[PET-OMat-S (machine-learned potential)] orthorhombic Ni2CuAl (Pmm2): volume = 11.7 Å³ per atom
[PET-OMat-S (machine-learned potential)] hexagonal HfWN2 (P-6m2): B0 = 307 GPa
[PBE] trigonal lanthanum yttrium oxide (P3m1), (11-20) surface plane, thickness t = 7.6 Å: E_vac − E_CBM = 1.22 eV
[PBE] rhombohedral Cs2ClBr (R-3m), (10-10) surface plane, thickness t = 4.4 Å: surface formation energy = 0.17 J/m^2
[WC] tetragonal Ta2WRu (P4/mmm), (110) surface plane, thickness t = 11.2 Å: N(E) within ~0.2 eV of EF = 0.753 states/eV per atom
[PBEsol] rhombohedral Ti2NbTa2C5 (R3m), W_Ti center (site 1 of 2), doped with 16.7% tungsten: lattice parameter along the a axis = 3.108 angstrom, lattice constant c = 37.94 angstrom, average nearest-neighbor distance at the 6-coordinate dopant site = 2.180 angstrom, per-atom volume change ΔV/V0 = 0.041 %
[PBE] cubic Zr4CN3 (Pm-3m) (remark: doubtful: it includes the strain energy of another functional's geometry): ΔE_mix vs. Fm-3m ZrN and Fm-3m ZrC = -35.59 meV per atom
[rSCAN] cubic lead fluoride, (111) surface plane, thickness t = 13.8 Å (remark: doubtful: it includes the strain energy of another functional's geometry): surface formation energy = 0.27 J/m^2